DFT results

Co₁₂Zn₃InN₃ in R3̄m, no. 166, H interstitial | r2SCAN meta-GGA | binding energy of one added H atom 0.36 eV | volume that one added H atom takes up 0.6 Å³ | change of the cell's net moment with one H atom added -3.3 μB | net moment lost on adding one H atom 3.30 μB
Sc3Zr3Ni2 in Pmc21, interstitial H | r2SCAN meta-GGA | binding energy of one added H atom 0.85 eV | volume that one added H atom takes up 2.6 Å³ | change of the cell's net moment with one H atom added 0.00 μB
GaTaN₂ in P6₃/mmc, no. 194, H interstitial | r2SCAN meta-GGA (remark: sensitive to the k-mesh, may include the filling of a band) | binding energy of one added H atom -1.37 eV
Ti₂Ga₅Ge in Cmmm, no. 65, H interstitial | r2SCAN meta-GGA | binding energy of one added H atom -0.93 eV | volume that one added H atom takes up 3.3 Å³ | change of the cell's net moment with one H atom added 0.00 μB
Ga₂AlP₃ in Cmc2₁, no. 36, H interstitial | r2SCAN meta-GGA | binding energy of one added H atom -1.88 eV | volume that one added H atom takes up 4.1 Å³ | change of the cell's net moment with one H atom added 1 μB
LaTh₃Al₈ in P6/mmm, no. 191, H interstitial | r2SCAN meta-GGA | binding energy of one added H atom 0.43 eV | volume that one added H atom takes up -1.3 Å³ | change of the cell's net moment with one H atom added 0.00 μB
neodymium hexaboride in Pm3̄m, no. 221, H interstitial | r2SCAN meta-GGA (remark: 4f moments left out) | binding energy of one added H atom -1.54 eV | volume that one added H atom takes up 3.4 Å³ | change of the cell's net moment with one H atom added 0.00 μB
NiCu₂Al₃ in R3m, no. 160, H interstitial | r2SCAN meta-GGA | binding energy of one added H atom -0.34 eV | volume that one added H atom takes up 2.3 Å³ | change of the cell's net moment with one H atom added 0.00 μB